Simulation summary

a-Si₃N₄ slab terminated by NH₂ (4.3 nm⁻²) and NH (4.3 nm⁻²), reaction [C2H3O2]* + Mo(C6H6)2 → [C2H3O2]Mo(C6H6)* + C6H6 at a full inhibitor layer of acetic acid (bound by AcOH + NH2* → C2H3O2* + NH3; 4.3 per nm²), slab cell with a surface area of 1.16 nm²
functional: optB88-vdW//r2SCAN+rVV10
remark: not checked against measurements; from a constrained structure, not a true saddle; its edge-sharing tetrahedra may be unusually reactive; one patch of a glass that a learned potential made; the slab has a lower form; the true top may be higher
activation barrier (from the adsorbed state): 0.82 eV

the third intermediate in the aqueous cleavage of the Si-O bond of SiF2-O in the ring SiF2O(SiH2O)3 (a cluster model of SiO2) by F⁻, 3 further explicit waters, etchant at 1 mol/L, associative path; at this point: adduct
functional: B3LYP-D4/C-PCM
Si-O distance (bond to the leaving group): 1.992 Å

(001)-oriented polar orthorhombic Hf₀.₅Zr₀.₅O₂ (space group Pca2_1) between short-circuited (110)-oriented tungsten electrodes, 8 cation planes thick, ordered alloy, bcc W strained to fit the film, abrupt single-domain model, polarization counted from cubic fluorite, with 1 O removed for each outermost cation at its top interface, polarized toward the top interface, planes counted from the interface that the polarization points away from
functional: r2SCAN+rVV10
remark: not checked against measurements
mean cation Bader charge in cation plane 1: 2.42 e
mean cation Bader charge in cation plane 2: 2.67 e
mean cation Bader charge in cation plane 3: 2.67 e
mean cation Bader charge in cation plane 4: 2.67 e
mean cation Bader charge in cation plane 5: 2.67 e
mean cation Bader charge in cation plane 6: 2.67 e

a-InGaZnO (In:Ga:Zn = 10:1:1), O atom (bonded to 3 In and 1 Zn; 3.89 Å from the defect) at interstitial H (charge +1; as a hydroxyl; nearest metals Zn at 2.2 Å, In at 2.5 Å, In at 2.6 Å, In at 2.7 Å and In at 2.9 Å)
functional: r²SCAN
remark: not checked against measurements; a learned potential made the glass; without the cell's charged background, about 0.2 eV higher per unit of positive charge; with the core hole its sign may differ
initial-state O 1s binding-energy shift (relative to its element's mean in the defect-free film): 0.50 eV
initial-state O 1s binding-energy shift (relative to the same atom without the defect): 0.34 eV

fluorinated (110) surface of rutile TiO₂ with 5.2 terminal and 5.2 bridging F atoms per nm², surface O atom (bonded to 3 Ti; 3.1 Å below the surface's top heavy atom; one of 6 alike)
functional: r2SCAN on r2SCAN+rVV10 geometries
remark: one of several forms of this termination; the surface is metastable, as it has a lower form
Bader charge of O (ground state): -1.15 e
Bader charge of O (with the core hole, counting its charge): -0.75 e

RuCp2 adsorbed on Ru(0001) precovered with 10.1 H per nm², 1.59 nm² cell
functional: rev-vdW-DF2
remark: the search may have missed a lower arrangement of the layer
shortest bond from adsorbate C to surface Ru: 2.47 Å
longest Ru-C bond length within the adsorbate: 2.21 Å
longest C-C bond length within the adsorbate: 1.46 Å

the hcp Ru(0001) / D022 Al3Nb(112) junction, listed from the bottom up, matched at 13:3 surface cells, strained by up to 2%, each crystal's close-packed rows turned from the last one's by 21°
functional: RPBE
remark: the same calculation in r2SCAN missed its lab check; an idealized interface
work of adhesion (between the lower Ru and the upper Al3Nb): 3.43 J/m²

chlorinated monoclinic HfO₂(-111) (2.3 terminal + 6.9 bridging Cl nm⁻²), etch step *HfCl2 + HCl(g) → *HfCl2-Cl + H (on 1 O) (HCl splitting its H-Cl bond), at a site where one Hf atom starts bonded to O at 1.98, O at 2.03, O at 2.06, O at 2.17, O at 2.31, Cl at 2.42, Cl at 2.73 Å, 1.31 nm² cell
functional: RPBE//r2SCAN+rVV10
remark: not checked against measurements; includes the strain of a crowded layer
adsorption energy before reaction (negative if bound): 0.04 eV
reaction energy (from the separated reactants to the product): 2.89 eV

elementary step CH₃CH(C)NCHCNC(CH₂)CH₂* + O* → CH₃CH(C)NCHCNC(CH)CH₂* + OH* on Ni(111)
functional: RPBE//rev-vdW-DF2
activation barrier from the separately adsorbed reactants: 1.82 eV

yttrium-doped Al₀.₇₅Sc₀.₂₅N, hexagonal BN-like polymorph with planarity enforced, 16.7% cation-site doping, epitaxially strained to the (0001) plane of the wurtzite phase at -1% biaxial strain, single Al₂₈Sc₁₂Y₈N₄₈ SQS
functional: HSE06 on r2SCAN+rVV10 geometries
remark: this method missed its lab check
calculated band gap (counting any defect levels): 2.36 eV

titanium disilicide (#70), Zn_Si center, a shortest, b intermediate, c longest
functional: r²SCAN
relaxation volume (192-site supercell): 3.9 Å³
distance from the defect atom to the nearest Si atom: 2.53 Å
Bader charge of the Zn defect atom: -0.19 e

the reaction SiI2OCH3* → SiIOCH3* + I* on Si-terminated TaSi2(10-12)
functional: harmonic transition-state theory on r2SCAN+rVV10//rev-vdW-DF2
remark: the same calculation in rev-vdW-DF2 missed its lab check on barriers
log10 of the forward rate constant in s⁻¹ (200 °C): 9.7
log10 of the forward rate constant in s⁻¹ (300 °C): 10.1
log10 of the forward rate constant in s⁻¹ (400 °C): 10.4

gas-phase dissociative electron attachment e⁻ + ZrCp → Zr + Cp⁻
functional: B2GP-PLYP-D3(BJ)//ωB97X-D3(BJ)
remark: not checked against measurements; a ground state's spin is unsure; an atom's spin-orbit lowering may be too small
thermochemical threshold energy at 0 K: 2.26 eV

3C-carborundum (#216), Cl_C center, 3C polytype, charge +2, spin 1/2, about Td symmetry, nucleus: C with 4 Si at 1.82 to 1.92 Å, 1.82 Å from the atom with the most spin, mean of 12 alike
functional: PBEsol on HSE06 geometries
remark: the cell is far too small for this state
isotropic ¹³C hyperfine coupling a: 3.65 MHz
axial ¹³C hyperfine coupling b (A∥ = a + 2b): -0.12 MHz
net spin on the atom (in its Voronoi cell): 0.004 electrons

B2 ScCd (Pm-3m), r2SCAN structure
functional: r2SCAN + spin-orbit coupling + Boltzmann transport with a constant relaxation time
remark: the same calculation in r2SCAN missed its lab check on Hall coefficients for a constant mean free path
ordinary weak-field Hall coefficient at 295 K (negative if electron-like): 1.35 ×10⁻¹⁰ m³/C

tetragonal (P42/nmc) phase of Hf₀.₅Zr₀.₅O₂ doped with Y on 6.25% of cation sites, with 1.56% of the O sites vacant for charge compensation, 0% biaxial strain relative to the polar phase's (111) plane, lowest-energy orientation for this phase, one Hf₁₅Zr₁₅Y₂O₆₃ SQS cell
functional: r2SCAN+rVV10
volume per cation site: 33.47 Å³
mean in-plane stress (positive if tensile): 0.2 GPa

amorphous In-Zn oxide (In:Zn = 1:5), O atom (bonded to 3 In; 2.70 Å from the defect) at interstitial H (charge +1; as a hydroxyl; nearest metals Zn at 2.4 Å, In at 2.8 Å, Zn at 2.8 Å, Zn at 2.8 Å and In at 2.9 Å)
functional: r²SCAN
remark: such values missed their lab check; a learned potential made the glass; includes a lasting rearrangement of the glass; the sign means little, as η is near 1
quadrupole coupling C_Q of ¹⁷O: 3.93 MHz
field-gradient asymmetry η: 0.99

reactant complex of the gas-phase oxidative addition MoCp(CO)(NO) + CH3CH2I → Mo(C2H5)CpI(CO)(NO), spin singlet
functional: PW6B95-D3(BJ)//ωB97X-D3(BJ) (ωB97X-V for some structures)
remark: not checked against measurements
enthalpy at 298 K relative to the separated reactants: -121.9 kJ/mol

Al₅Mo intermetallic (#167), Va_Al center, 18-fold Wyckoff position with .2 symmetry
functional: RPBE + dilute-defect thermodynamics with r2SCAN vibrations
remark: the same calculation in r2SCAN missed its lab check on diffusion in compounds
log10 of the equilibrium concentration per lattice site at 400 °C (stoichiometric crystal): -5.4
log10 of the equilibrium concentration per lattice site at 400 °C (0.2 at.% excess Al): -6.0
log10 of the equilibrium concentration per lattice site at 400 °C (0.2 at.% excess Mo): -3.4

rutile germanium oxide (#136), diffusion of O-site N via O vacancies, path: the lowest for long-range travel, charge +1
functional: r²SCAN
remark: a rival form or path lies close; not checked against measurements
migration barrier at a hydrostatic volume change of -1.5%: 2.583 eV
migration barrier at a hydrostatic volume change of +1.5%: 2.574 eV
migration barrier at -2% biaxial strain in the (001) plane: 2.466 eV
migration barrier at +2% biaxial strain in the (001) plane: 2.615 eV
migration barrier at -1% strain under uniaxial stress along [100] in the most favourable orientation: 2.519 eV
migration barrier at +1% strain under uniaxial stress along [100] in the most favourable orientation: 2.543 eV

α-aluminium oxide, Cd_Al center, charge-state-specific ground-state geometry
functional: HSE
remark: the supercell may bias an open shell's anisotropy; not checked against measurements
transition level above the valence band top at a hydrostatic volume change of -1.5% (+1/0): 0.966 eV
transition level above the valence band top at a hydrostatic volume change of +1.5% (+1/0): 0.945 eV
transition level above the valence band top at -2% biaxial strain in the (001) plane (+1/0): 0.957 eV
transition level above the valence band top at +2% biaxial strain in the (001) plane (+1/0): 0.756 eV
transition level above the valence band top at -1% strain under uniaxial stress along [100] in the most favourable orientation (+1/0): 0.928 eV
transition level above the valence band top at +1% strain under uniaxial stress along [100] in the most favourable orientation (+1/0): 0.892 eV

ordered Hf₀.₅Zr₀.₅O₂ (#2), Si_Zr center, ordered alloy
functional: r2SCAN with HSE06 band edges
remark: the host's gap may be too narrow
transition level above valence band (-1/-2): 4.93 eV
transition level below conduction band (-1/-2): 0.45 eV

CH₃C(C)N adsorbate on Co(0001)
functional: rev-vdW-DF2
shortest bond from adsorbate C to surface Co: 1.86 Å
shortest bond from adsorbate N to surface Co: 1.88 Å
longest C-C bond length within the adsorbate: 1.49 Å
C-H bond length within the adsorbate: 1.10 Å
C-N bond length within the adsorbate: 1.38 Å

In-Ga-O in the amorphous phase (In:Ga at. ratio 1:1), Ga atom (neighbours O at 1.83, 1.83 and 1.86 Å; nearest metal Ga at 3.09 Å; 1.72 Å from the defect) at an O vacancy (charge +1; the missing O was bonded to 1 In and 2 Ga; nearest metals Ga at 1.7 Å, In at 1.9 Å, Ga at 2.6 Å, Ga at 3.3 Å and In at 3.4 Å)
functional: LAK on r2SCAN geometries
remark: a learned potential made the glass; this form is never the stable one in HSE06
net s spin on the atom (in its PAW sphere): 0.042 electrons
net p spin on the atom (in its PAW sphere): 0.074 electrons
net d spin on the atom (in its PAW sphere): 0.012 electrons

low quartz (silicon(IV) oxide), C_Si–P_Si center, charge 0, spin 1/2, about C1 symmetry, nucleus: O with 1 C at 1.35 Å and 1 Si at 1.62 Å, 1.35 Å from the atom with the most spin
functional: HSE
remark: this charge is never the stable one
net p spin on the atom (in its PAW sphere): 0.060 electrons

fcc Ir(111) with 3.9 Cl atoms per nm², deposited at random and annealed, mean of 2 samples, 102 Å² surface cell
functional: PBEsol + Boltzmann transport
remark: the same calculation in r2SCAN missed its lab check
diffuseness 1 - p of electron scattering (share of drift momentum lost, 0 if specular): 0.886
added resistivity times thickness per surface of a thick film: 5.21 μΩ cm nm

amorphous Ta2O5 with 4.7 OH per nm², (cyclopentadienyl)tris(dimethylamido)hafnium adsorbed, 1.27 nm² cell, gas at 10 Pa
functional: transition-state theory on optB88-vdW//r2SCAN+rVV10
remark: not checked against measurements; one patch of a glass that a learned potential made; the slab has a lower form
log10 of the equilibrium fractional coverage by the intact molecule, ignoring reactions (250 °C): -0.2

gaseous Rh(PF3)2, name: bis(trifluorophosphine)rhodium
functional: r2SCAN-D4//ωB97X-D3(BJ)
remark: not checked against measurements
vertical ionization energy: 8.13 eV
adiabatic ionization energy: 7.49 eV
vertical electron affinity: 1.63 eV
adiabatic electron affinity: 2.53 eV
anion vertical detachment energy: 3.19 eV

gas-phase dissociative electron attachment e⁻ + tBu-dad → (CH3)3CNCHCHNC(CH2)(CH3)2 + H⁻, parent molecule: 1,4-di-tert-butyl-1,4-diazabutadiene
functional: r2SCAN-D4//ωB97X-D3(BJ)
remark: not checked against measurements
thermochemical threshold energy at 0 K: 3.43 eV

CH₂OH/CoAl(110) with mixed Al/Co termination
functional: rev-vdW-DF2
net Bader charge on the adsorbate: -0.61 e
work function change on adsorption (one adsorbate per 0.91 nm²): -0.56 eV
highest harmonic wavenumber of the adsorbate: 3533 cm-1

gallium mononitride, Nᵢ–Nᵢ center, charge +2, atom: N with 2 N at 1.29 to 1.37 Å and 1 Ga at 1.93 Å, part of the defect
functional: HSE06 ΔSCF on r2SCAN geometries
remark: such values missed their lab check
core-level N 1s binding-energy shift (relative to the perfect crystal): 5.14 eV

zinc monoxide, Sn_Zn–Va_O center, q = +2
functional: r²SCAN
Bader charge of O (mean over 3 atoms 2.5 Å from the defect's centre): -1.28 e
Bader charge of Zn (mean over 2 atoms 2.6 Å from the defect's centre): 1.17 e
Bader charge of Zn (one atom 2.7 Å from the defect's centre): 1.19 e
Bader charge of O (one atom 3.0 Å from the defect's centre): -1.27 e
Bader charge of Zn (one atom 3.2 Å from the defect's centre): 1.27 e
Bader charge of O (mean over 3 atoms 3.3 Å from the defect's centre): -1.26 e